Calculated properties

CrO(OH) [Pmn21] by G0W0 from r2SCAN => smallest same-spin direct gap from G0W0 on top of r²SCAN 3.99 eV, spin splitting of the conduction band edge (r2SCAN+G0W0) 0.00 eV, G0W0 quasiparticle band gap (r2SCAN starting point) 3.81 eV, spin splitting ΔE_VBM (G₀W₀/r²SCAN) 0.00 eV; vs measured: CrO(OH) (phase not stated): optical gap 3.0 eV (n-type inner layer of passive film on Cr, pH 8.5 buffer, photocurrent spectroscopy)
rhombohedral Ni₂O₆SbSc [R3] by G0W0 from r2SCAN => smallest same-spin direct gap from G0W0 on top of r²SCAN 3.94 eV, spin splitting of the conduction band edge (r2SCAN+G0W0) 0.00 eV, G0W0 quasiparticle band gap (r2SCAN starting point) 3.92 eV, spin splitting ΔE_VBM (G₀W₀/r²SCAN) 0.00 eV